{"compound": "modified-fluorite RuO2 (111)", "method": "r²SCAN", "E_vac − EF [eV]": 5.67, "experiment": "RuO2 (tetragonal, P42/mnm): work function = 5.2 eV"}
{"compound": "YReB4 (110)", "space_group": "Pbam, #55", "method": "r²SCAN", "E_vac − EF [eV]": 3.81}
{"compound": "RhSb (210)", "space_group": "Pnma, #62", "method": "r²SCAN", "E_vac − EF [eV]": 4.83}
{"compound": "W5B2S (111)", "space_group": "I4/mcm, #140", "method": "r²SCAN", "E_vac − EF [eV]": 4.35}
{"compound": "SrNdCu4 (001)", "space_group": "C2/m, #12", "method": "r²SCAN", "E_vac − EF [eV]": 2.80}
{"compound": "Hf2Sb (114)", "space_group": "I4/mmm, #139", "method": "r²SCAN", "E_vac − EF [eV]": 3.98}
{"compound": "ScTiO3 (021)", "space_group": "Pnma, #62", "method": "r²SCAN", "E_vac − EF [eV]": 3.11}
{"compound": "W2Re3O2N8H5 (010)", "space_group": "Cm, #8", "method": "r²SCAN+rVV10", "E_vac − EF [eV]": 4.49}
{"compound": "La3SnN (210)", "space_group": "Pm-3m, #221", "method": "r²SCAN", "E_vac − EF [eV]": 2.62}
{"compound": "MnCoSi2", "space_group": "P21", "system": "(10-2) surface", "method": "r²SCAN", "E_vac − EF [eV]": 4.47}
{"compound": "CoRuGa2 (111)", "space_group": "Fm-3m, #225", "method": "r²SCAN", "E_vac − EF [eV]": 4.61}
{"compound": "Zr3B4Bi2 (0001)", "space_group": "P-3m1, #164", "method": "r²SCAN+rVV10", "E_vac − EF [eV]": 4.09}
{"compound": "Cu2Te (0001)", "space_group": "P-3m1, #164", "method": "r²SCAN", "E_vac − EF [eV]": 4.12}
{"compound": "Hf2WSi2 (201)", "space_group": "P4/mbm, #127", "method": "r²SCAN", "E_vac − EF [eV]": 4.42}
{"compound": "Mn2CoAs3 (10-10)", "space_group": "P63/mmc, #194", "method": "r²SCAN", "E_vac − EF [eV]": 4.98}
{"compound": "Fe2CoSn3 (001)", "space_group": "Cmmm, #65", "method": "r²SCAN", "E_vac − EF [eV]": 4.64}
{"compound": "Na2PtCuAl4Ge2 (001)", "space_group": "I4/mmm, #139", "method": "PBEsol", "E_vac − EF [eV]": 2.28}
{"compound": "La3BeCN2", "space_group": "P4/mmm", "system": "(110) surface", "method": "r²SCAN", "E_vac − EF [eV]": 1.95}
{"compound": "TiBe3 (01-15)", "space_group": "R-3m, #166", "method": "r²SCAN+rVV10", "E_vac − EF [eV]": 4.20}
{"compound": "CaLaAg3 (010)", "space_group": "Cmcm, #63", "method": "r²SCAN", "E_vac − EF [eV]": 2.90}
{"compound": "Mg3Cu2", "space_group": "P4132", "system": "(100) surface", "method": "LDA", "E_vac − EF [eV]": 3.86}
{"compound": "Ti2PSe2 (0001)", "space_group": "R-3m, #166", "method": "PBEsol", "E_vac − EF [eV]": 5.37}
{"compound": "Ta3Ga2Si4", "space_group": "Fddd", "system": "(131) surface", "method": "r²SCAN", "E_vac − EF [eV]": 4.56}
{"compound": "Mo3N5 (011)", "space_group": "Cmcm, #63", "method": "r²SCAN+rVV10", "E_vac − EF [eV]": 4.95}